DD-PBE0 on HSE06 geometries gives the Hf_Al-Y_Al associate in wurtzite AlN (charge 0, spin 1/2, about C1 symmetry, nucleus: Al with 4 N at 1.85 to 1.92 Å, 3.07 Å from the atom with the most spin) (remark: the isotropic part lacks core polarization) an a_iso(²⁷Al) of 4.55 MHz and a ²⁷Al anisotropic hyperfine constant b (A∥ = a + 2b) of 5.58 MHz.
DD-PBE0 on HSE06 geometries predicts that Ta on Al's site in α-Al2O3 (R-3c) (charge 0, spin 1, about C3 symmetry, nucleus: Al with 6 O at 1.81 to 1.99 Å, 3.25 Å from the atom with the most spin, mean of 3 alike) (remark: the isotropic part lacks core polarization) has an a_iso(²⁷Al) of 8.60 MHz and a ²⁷Al anisotropic hyperfine constant b (A∥ = a + 2b) of 0.65 MHz.